First-principles data

1. monoclinic Na3AgU2Se6 (space group C2/m, No. 12): r2SCAN+rVV10 net magnetic moment 0.33 μB/atom
2. rhombohedral Rb4RuH6 (space group R-3c, No. 167), 99Ru Mössbauer spectroscopy: DFT-r2SCAN isomer shift against Ru metal (Ru) -0.40 mm/s, quadrupole coupling (Ru) -0.02 mm/s, field gradient Vzz (Ru) -0.26 ×10²¹ V/m², field gradient's asymmetry (Ru) 0.00
3. RhTiF6 (space group P-1): r2SCAN+U shifted to the HSE06 gap calculated onset above band gap 0.25 eV, onset of direct absorption at 10 per μm 3.35 eV, direct absorption at 589 nm 0.00 per μm, efficiency of an ideal solar cell 0.5 μm thick by direct absorption 6.6 %
4. orthorhombic Hf2SnF11 (space group Ibam, No. 72): DFT-r2SCAN formation energy -3.54 eV/atom
5. YNi5Ga7 (space group Imm2): DFT-r2SCAN mean Bader charge (Y) 1.65 e, mean Bader charge (Ni) -0.41 e, mean Bader charge (Ga) 0.06 e
6. orthorhombic Sc6Fe2Ge (space group Immm, No. 71): DFT-r2SCAN electrons per atom (filled shells, Ge 4p) 3.5, band centre from the Fermi level (filled shells, Ge 4p) -2.61 eV
7. monoclinic Hf2Nb4In3C3 (space group C2/c, No. 15): DFT-r2SCAN volume 16.3 Å³/atom
8. orthorhombic CuMgF5 (space group Immm, No. 71): DFT-HSE06 calculated band gap 3.94 eV
9. monoclinic Cs2TiH4F10 (space group P21/c, No. 14): DFT-r2SCAN formation energy -2.68 eV/atom
10. rhombohedral Li2Zn(CO3)2 (space group R-3, No. 148): DFT-r2SCAN hole mass (in the ab plane) 2.4 m_e, hole mass (along c) 5.9 m_e
11. ScB2C (space group Pbam): DFT-r2SCAN mean Bader charge (Sc) 1.69 e, mean Bader charge (B) 0.43 e, mean Bader charge (C) -2.55 e
12. orthorhombic BaCu2Zn2As3 (space group Cmcm, No. 63): DFT-r2SCAN electrons per atom (filled shells, Ba 5p) 6.0, band centre from the Fermi level (filled shells, Ba 5p) -13.57 eV, electrons per atom (filled shells, Cu 3d) 9.8, band centre from the Fermi level (filled shells, Cu 3d) -2.79 eV, electrons per atom (filled shells, Zn 3d) 10, band centre from the Fermi level (filled shells, Zn 3d) -7.41 eV
13. triclinic C3H16Cd2N2O14S3 (space group P-1, No. 2): r2SCAN+rVV10 shifted to the HSE06 gap refractive index at long wavelengths 1.61, electronic permittivity 2.59, refractive index at 589 nm 1.62, birefringence at long wavelengths 0.013, birefringence at 589 nm 0.013, Abbe number 77
14. monoclinic Ca2Pd3Sb2 (space group C2/m, No. 12): DFT-r2SCAN states at Fermi level with spin-orbit coupling 0.41 per eV per atom
15. rhombohedral Mg2CrV3O8 (space group R-3, No. 148): r2SCAN+U shifted to the HSE06 gap refractive index at long wavelengths 2.04, electronic permittivity 4.16, refractive index at 589 nm 2.13, birefringence at long wavelengths 0.082, birefringence at 589 nm 0.145, Abbe number 11
16. orthorhombic Ge5Te4S (space group Imm2, No. 44): r2SCAN+rVV10 distance to the next valence band 0.27 eV
17. cubic ScMgPtAu (space group F-43m, No. 216): DFT-r2SCAN bulk modulus 122 GPa
18. hexagonal Sr10Bi3Sb3 (space group P-62m, No. 189): r2SCAN+rVV10 plasma frequency 0.43 eV, rms Fermi velocity 2.48 ×10⁵ m/s, resistivity times mean free path 740 ×10⁻¹⁶ Ω m², lowest plasma frequency 0.27 eV, highest plasma frequency 0.64 eV, resistivity times mean free path along best axis 392 ×10⁻¹⁶ Ω m²
19. orthorhombic Y6MgCu2 (space group Immm, No. 71): DFT-r2SCAN net magnetic moment 0.07 μB/atom
20. cubic Rb2LiSbCl6 (space group Fm-3m, No. 225): r2SCAN+rVV10 shifted to the HSE06 gap refractive index at long wavelengths 1.89, electronic permittivity 3.56, refractive index at 589 nm 1.95, Abbe number 18, onset of direct absorption at 1 per μm 4.19 eV, calculated onset above band gap 0.46 eV
21. tetragonal Sc2Ir5SiB2 (space group P4/mbm, No. 127): DFT-r2SCAN interband ε2 (0.5 eV) 25, interband ε2 (0.75 eV) 24, interband ε2 (1 eV) 18, interband ε2 (1.25 eV) 12, interband ε2 (1.5 eV) 15, interband ε2 (2 eV) 15
22. FeNi2Pd6 (space group Fmmm): DFT-r2SCAN magnetisation 0.67 T, spin polarisation at Fermi level -60 %
23. orthorhombic Cu2NiS4 (space group Imma, No. 74): DFT-r2SCAN field gradient Vzz (Ni) -2.31 ×10²¹ V/m², field gradient's asymmetry (Ni) 0.29, quadrupole coupling size (Ni) 9.05 MHz, highest NQR line (Ni) 4.59 MHz
24. monoclinic CoSn3 (space group P21/m, No. 11): DFT-r2SCAN net magnetic moment 0.24 μB/atom